formula  symmetry  case  theory  result
Ti4N5  I4/m  +3.6% shear strain between [110] and [001]  PET-OMat-S (machine-learned potential)  energy relative to the unstrained cell 7.089 meV/atom; shear stress 6.022 GPa
Mg2Zn3O5  Imm2  -3% biaxial strain in the (001) plane  GGA-PBEsol  energy relative to the unstrained cell 7.384 meV/atom; mean in-plane stress, positive in tension -3.370 GPa
TiCrIrZn  F-43m  -3% uniaxial strain along [001]  PET-OMat-S (machine-learned potential)  energy relative to the unstrained cell 6.252 meV/atom; uniaxial stress, positive in tension -4.824 GPa
USn3  P4/mmm  +3% biaxial strain in the (110) plane  SevenNet-0 (machine-learned potential)  energy relative to the unstrained cell 12.62 meV/atom; mean in-plane stress, positive in tension 2.780 GPa